Calculated properties

| compound | symmetry | case | method | remark | highest zone-center phonon frequency [cm⁻¹] |
|---|---|---|---|---|---|
| SrCaY2Au4Zn4 | C2/m | ε_biax = +2.4% in the (001) plane, all other strains zero | MACE-MPA-0 (machine-learned potential) | without LO-TO splitting | 149 |
| Cs3K2AuSb2 | R-3m | - | r²SCAN+D4 | without LO-TO splitting | 162 |
| Hg2Cd4SeTe5 | P3m1 | - | PET-MAD-S 1.6 (machine-learned potential) | without LO-TO splitting | 165 |
| CrPt3 | Pm-3m | on the lattice of CrAu3 | HSE06 | without LO-TO splitting | 142 |
| K2Au2Se3S | Amm2 | cell parameters taken from Rb2Au2Se3S | PBEsol | without LO-TO splitting | 305 |
| EuAgTeF | P4/nmm | cell parameters taken from EuAgSeF | SevenNet-0 (machine-learned potential) | without LO-TO splitting | 269 |
| Ag2CdSiS4 | Pmn21 | +1.6% biaxial strain in the (010) plane | r²SCAN | without LO-TO splitting | 514 |
| MgHgZnS3 | Imm2 | - | r²SCAN+D3(BJ)-ATM | without LO-TO splitting | 370 |